Simulation summary

Q: What does HSE06 on r²SCAN+rVV10 geometries give for cation-codoped polar orthorhombic HfO$_2$ containing Sr (6.25% of cation sites) and Ta (12.5% of cation sites) (stress-free, single Hf$_{26}$Ta$_4$Sr$_2$O$_{64}$ special quasirandom structure, collective polarization reversal through the nonpolar tetragonal intermediate)?
A: The calculated band gap (at the transition state) is 5.24 eV.

Q: What does DFT-LDA give for t-phase HfO$_2$ (P42/nmc) with 6.25% Ba (cation-site basis) and 3.12% compensating O vacancies (O-site basis) (polar-phase (111) in-plane lattice, ε$_∥$ = +2%, this phase in its lowest-energy epitaxial orientation, single quasirandom Hf$_{30}$Ba$_2$O$_{62}$ supercell) (remark: not checked against measurements; the tetragonal cell is distorted, and is tetragonal only on average)?
A: The calculated band gap (counting any defect levels) is 4.02 eV.

Task: estimate the r²SCAN result for zb-Al$_{0.67}$Sc$_{0.33}$N:Ca,Ti with Ca on 4.17% and Ti on 4.17% of cation sites (relaxed lattice parameters and positions (zero stress), one Al$_{28}$Sc$_{16}$Ti$_2$Ca$_2$N$_{48}$ SQS, no configurational averaging) (remark: the same calculation in HSE06 missed its lab check).
Answer: calculated band gap (counting any defect levels) 2.71 eV

Task: estimate the DFT-LDA result for vacancy-compensated Eu-doped ZrO$_2$ (monoclinic, P21/c) with 6.25% Eu on cation sites and 1.56% vacancies on O sites (relaxed lattice parameters and positions (zero stress), one Zr$_{30}$Eu$_2$O$_{63}$ SQS, no configurational averaging) (remark: not checked against measurements; 4f levels left out).
Answer: calculated band gap (counting any defect levels) 3.62 eV

Q: What does HSE06 on r²SCAN+rVV10 geometries give for polar orthorhombic (Pca21) HfO2 with Sc on 12.5% of the cation sites and compensating vacancies on 3.12% of the O sites ((001) film at 0% biaxial strain, one quasi-random Hf28Sc4O62 cell, uniform polarization reversal with oxygen crossing the cation planes, through Pbcm)?
A: The calculated band gap (at the transition state) is 5.09 eV.

Task: estimate the DD-PBE0 on r²SCAN+rVV10 geometries result for rutile-structured TiO$_2$ with 1 zinc substituted for titanium and 2 interstitially incorporated hydrogen per 16 formula units (lowest-energy arrangement identified, zero stress, space group P-1) (remark: not checked against measurements; the rutile cell can't hold a distortion that may lower it).
Answer: calculated band gap 3.31 eV

Q: What does HSE give for Ga/P co-substituted Hf$_{0.5}$Zr$_{0.5}$O$_2$ (monoclinic, P21/c) with cation fractions of 3.12% and 3.12%, respectively (relaxed lattice parameters and positions (zero stress), one Hf$_{15}$Zr$_{15}$GaPO$_{64}$ SQS, no configurational averaging) (remark: not checked against measurements)?
A: The calculated band gap (counting any defect levels) is 5.45 eV.

Q: What does r²SCAN+rVV10 give for a bilayer of WSiGeN4 (N-Si-N-W-N-Ge-N from the bottom) on WSiGeN4 (N-Ge-N-W-N-Si-N from the bottom) in AbBcBbA BcCaCcB stacking (site order: bottom to top, uppercase = anion) (remark: not checked against measurements)?
A: The calculated band gap is 1.65 eV.

Task: estimate the HSE06 on r²SCAN+rVV10 geometries result for Pca2₁ HfO$_2$ with 6.25% Ca on cation sites, compensated by vacancies on 3.12% of O sites (polar-phase (001) in-plane lattice, ε$_∥$ = -2%, this phase in its lowest-energy epitaxial orientation, single quasirandom Hf$_{30}$Ca$_2$O$_{62}$ supercell) (remark: not checked against measurements).
Answer: calculated band gap (counting any defect levels) 5.19 eV

Q: What does rev-vdW-DF2 give for ZrSSe/PtSe$_2$ heterobilayer (top/bottom) in AbC/AcB stacking, upper layer Se-Zr-S bottom to top (stacking notation starts at the bottom, capitals mark anions, common in-plane lattice imposed on the layers) (remark: not checked against measurements)?
A: The calculated band gap is 0.28 eV.

Task: estimate the DFT-LDA result for the antiparallel AbbA BaaB stacking of bilayer GaSe-prototype AlS (site order: bottom to top, uppercase = anion) (remark: not checked against measurements).
Answer: calculated band gap 1.67 eV

Q: What does HSE06 on r²SCAN+rVV10 geometries give for Pca2₁ ZrO$_2$ with 12.5% Gd on cation sites, compensated by vacancies on 3.12% of O sites ((001) film, +2% biaxial strain, Zr$_{28}$Gd$_4$O$_{62}$ SQS cell, homogeneous polarization switching with polar and spacer layers interchanged) (remark: a more distorted form of the stress-free polar phase is lower; 4f levels left out)?
A: The calculated band gap (at the transition state) is 5.01 eV.

Q: What does DFT-LDA give for cation-codoped polar orthorhombic ZrO$_2$ containing Al (6.25% of cation sites) and Ta (6.25% of cation sites) (polar-phase (001) in-plane lattice, ε$_∥$ = 0%, this phase in its lowest-energy epitaxial orientation, single quasirandom Zr$_{28}$Al$_2$Ta$_2$O$_{64}$ supercell) (remark: not checked against measurements)?
A: The calculated band gap (counting any defect levels) is 3.67 eV.

Q: What does HSE06 on r²SCAN+rVV10 geometries give for antipolar orthorhombic (Pbca) HfO2 with Tb on 18.8% of the cation sites and compensating vacancies on 4.69% of the O sites (stress-free, one quasi-random Hf26Tb6O61 cell) (remark: not checked against measurements; a more distorted form of the stress-free antipolar phase is lower; 4f levels left out)?
A: The calculated band gap (counting any defect levels) is 5.57 eV.

Q: What does GGA-PBEsol give for polar orthorhombic (Pca21) HfO2 with Sc on 6.25% of the cation sites and compensating vacancies on 1.56% of the O sites (clamped to the polar phase's (001) plane at +1% biaxial strain, in its own lowest orientation, one quasi-random Hf30Sc2O63 cell) (remark: not checked against measurements)?
A: The calculated band gap (counting any defect levels) is 3.55 eV.

Task: estimate the HSE06 on r²SCAN+rVV10 geometries result for rocksalt-structured ZnO with 16.7% of its cation sites taken by Li and 16.7% by Ga (relaxed lattice parameters and positions (zero stress), one Zn$_{32}$Li$_8$Ga$_8$O$_{48}$ SQS, no configurational averaging) (remark: this method missed its lab check).
Answer: calculated band gap (counting any defect levels) 3.09 eV

Q: What does HSE06 on r²SCAN+rVV10 geometries give for cation-codoped polar orthorhombic ZrO$_2$ containing Sr (3.12% of cation sites) and Nb (6.25% of cation sites) (relaxed lattice parameters and positions (zero stress), one Zr$_{29}$Nb$_2$SrO$_{64}$ SQS, no configurational averaging) (remark: not checked against measurements)?
A: The calculated band gap (counting any defect levels) is 4.62 eV.

Task: estimate the HSE06 on r²SCAN+rVV10 geometries result for zinc blende GaN with Sr on 4.17% of the cation sites and Ti on 4.17% of the cation sites (stress-free, one quasi-random Ga44Sr2Ti2N48 cell) (remark: this method missed its lab check).
Answer: calculated band gap (counting any defect levels) 2.40 eV

Q: What does GGA-PBEsol give for zb-AlN:Be,Ti with Be on 4.17% and Ti on 4.17% of cation sites (relaxed lattice parameters and positions (zero stress), one Al$_{44}$Be$_2$Ti$_2$N$_{48}$ SQS, no configurational averaging) (remark: the same calculation in HSE06 missed its lab check)?
A: The calculated band gap (counting any defect levels) is 2.54 eV.

Q: What does HSE06 on r²SCAN+rVV10 geometries give for cation-codoped polar orthorhombic ZrO$_2$ containing Y (6.25% of cation sites) and W (3.12% of cation sites) (cell relaxed to zero stress, single Zr$_{29}$Y$_2$WO$_{64}$ SQS, lowest-energy polarization inversion path found with no imposed uniformity, 32 f.u.)?
A: The calculated band gap (at the transition state) is 4.44 eV.

Q: What does HSE06 on r²SCAN+rVV10 geometries give for vacancy-compensated Ca-doped Hf$_{0.25}$Zr$_{0.75}$O$_2$ (monoclinic, P21/c) with 3.12% Ca on cation sites and 1.56% vacancies on O sites (relaxed lattice parameters and positions (zero stress), one Zr$_{24}$Hf$_7$CaO$_{63}$ SQS, no configurational averaging) (remark: not checked against measurements)?
A: The calculated band gap (counting any defect levels) is 5.18 eV.

Q: What does rev-vdW-DF2 give for a bilayer of WSiGeN4 (N-Ge-N-W-N-Si-N from the bottom) on WSi2N4 in AbBcBbA CaAbAaC stacking (stacking notation starts at the bottom, capitals mark anions, common in-plane lattice imposed on the layers) (remark: not checked against measurements)?
A: The calculated band gap is 1.40 eV.

Q: What does r²SCAN+rVV10 give for antipolar orthorhombic (Pbca) Hf0.5Zr0.5O2 with Ag on 6.25% of the cation sites and compensating vacancies on 4.69% of the O sites (stress-free, one quasi-random Hf15Zr15Ag2O61 cell) (remark: not checked against measurements)?
A: The calculated band gap (counting any defect levels) is 2.92 eV.

Task: estimate the HSE06 on r²SCAN+rVV10 geometries result for layered hexagonal (held flat) AlN with O on 6.25% of the anion sites and compensating vacancies on 2.08% of the cation sites (clamped to the wurtzite phase's (0001) plane at -2% biaxial strain, Al47N45O3 cell) (remark: this method missed its lab check).
Answer: calculated band gap (counting any defect levels) 5.08 eV

Task: estimate the HSE06 on r²SCAN+rVV10 geometries result for Ca and Sn co-doped wurtzite AlN (25% and 25% of cation sites, respectively) (cell relaxed to zero stress, single Al$_{24}$Ca$_{12}$Sn$_{12}$N$_{48}$ SQS, lowest-energy polarization inversion path found with no imposed uniformity, 48 f.u.).
Answer: calculated band gap (at the transition state) 1.79 eV

Task: estimate the DFT-LDA result for (Gd, F) co-doped anatase TiO$_2$ (1 Gd_Ti + 1 F_O in 16 f.u.) (relaxed to zero stress, lowest-energy configuration sampled, SG P1) (remark: not checked against measurements; functionals give different space groups; 4f levels left out).
Answer: calculated band gap 2.14 eV

Task: estimate the HSE06 on r²SCAN+rVV10 geometries result for the 8-formula-unit BaZrO$_3$ perovskite supercell with 1 Nb substituted for Zr and 1 N for O (relaxed to zero stress, lowest-energy configuration sampled, SG P4) (remark: not checked against measurements).
Answer: calculated band gap 3.81 eV

Q: What does HSE06 on r²SCAN+rVV10 geometries give for tetragonal (P42/nmc) HfO2 with K on 6.25% of the cation sites and compensating vacancies on 4.69% of the O sites (stress-free, one quasi-random Hf30K2O61 cell) (remark: not checked against measurements; the tetragonal cell is distorted, and is tetragonal only on average)?
A: The calculated band gap (counting any defect levels) is 6.04 eV.

Q: What does HSE06 on r²SCAN+rVV10 geometries give for PtSSe (S-Pt-Se upward) stacked on GaS in the AbbA CbA configuration (stacking notation starts at the bottom, capitals mark anions, common in-plane lattice imposed on the layers) (remark: not checked against measurements)?
A: The calculated band gap is 1.87 eV.

Q: What does HSE06 on r²SCAN+rVV10 geometries give for antipolar orthorhombic (Pbca) HfO2 with Gd on 6.25% of the cation sites and compensating vacancies on 1.56% of the O sites (clamped to the polar phase's (001) plane at 0% biaxial strain, in its own lowest orientation, one quasi-random Hf30Gd2O63 cell) (remark: not checked against measurements; 4f levels left out)?
A: The calculated band gap (counting any defect levels) is 5.62 eV.

Task: estimate the r²SCAN result for Mg/Ta co-substituted Hf$_{0.5}$Zr$_{0.5}$O$_2$ (monoclinic, P21/c) with cation fractions of 3.12% and 6.25%, respectively (relaxed lattice parameters and positions (zero stress), one Zr$_{15}$Hf$_{14}$Ta$_2$MgO$_{64}$ SQS, no configurational averaging) (remark: not checked against measurements).
Answer: calculated band gap (counting any defect levels) 4.05 eV

Task: estimate the r²SCAN+rVV10 result for polar orthorhombic (Pca21) HfO2 with Ce on 6.25% of the cation sites (clamped to the polar phase's (001) plane at +1% biaxial strain, in its own lowest orientation, one quasi-random Hf30Ce2O64 cell) (remark: not checked against measurements).
Answer: calculated band gap (counting any defect levels) 2.36 eV